Computed values

Task: estimate the r2SCAN on r2SCAN+rVV10 geometries result for a substrate-free Hf₀.₅Zr₀.₅O₂ film 6 cation layers thick, cut parallel to the (001) plane of the monoclinic P21/c crystal (Hf and Zr in alternate planes, 2×1 cell, bare, doped with 1 Ti for Hf per 53 Å² cell, dopants in the outermost cation layer at the face with the lower vacuum level before doping) (remark: not checked against measurements; includes a lasting rearrangement of the host).
Answer: solution energy (taking up rutile TiO2 and giving off monoclinic HfO2) -0.570 eV per Ti and change on doping in the vacuum-level step (face with the higher vacuum level before doping minus face with the lower vacuum level before doping) -0.36 eV

Task: estimate the DFT (PBEsol) result for the band of the bend of OH bonded to two Hf (the higher in wavenumber of 2 such; 2 modes per cell) at the reacting site before the step O-H* + MoOCl4 → O-MoOCl3* + HCl on hydroxylated monoclinic HfO₂(1̄11) with terminal and bridging OH densities of 2.3 and 2.3 nm⁻² respectively (1.3 nm² cell) (remark: not checked against measurements; other bonds also changed, which the equation doesn't show).
Answer: infrared intensity (per cell, field normal to the surface) 0.7 km/mol

Task: estimate the HSE06 hybrid DFT result for Ge replacing Si next to Sn replacing Si (GeSi–SnSi) in alpha-quartz silicon(IV) oxide (charge -1, spin 1/2, about C1 symmetry, nucleus: O with 1 Si at 1.59 Å and 1 Sn at 2.02 Å, 2.02 Å from the atom with the most spin) (remark: a lower, rearranged state exists).
Answer: principal ¹⁷O hyperfine value (smallest in size) -93.2 MHz, principal ¹⁷O hyperfine value (middle in size) -93.3 MHz, principal ¹⁷O hyperfine value (largest in size) -168 MHz and core-polarization part of the isotropic ¹⁷O hyperfine coupling 19.3 MHz

Q: What does harmonic transition-state theory on optB88-vdW//rev-vdW-DF2 give for Rh(Me-amd)(CO)₂* → Rh(CH₃NC(CH₃)NCH₂)(CO)₂* + H* on Rh(111) with 23.5 B nm⁻² preadsorbed (1.57 nm² cell, Me-amd: N,N'-dimethylacetamidinate) (remark: the same calculation in rev-vdW-DF2 missed its lab check on clean surfaces' barriers; the surface itself rearranges; an adsorbed state may be short-lived; the layer has a lower arrangement that the search missed; the search may have missed a lower arrangement of the layer)?
A: The log10 of the forward rate constant in s⁻¹ (200 °C) is 9.0, the log10 of the forward rate constant in s⁻¹ (300 °C) is 9.6 and the log10 of the forward rate constant in s⁻¹ (400 °C) is 10.1.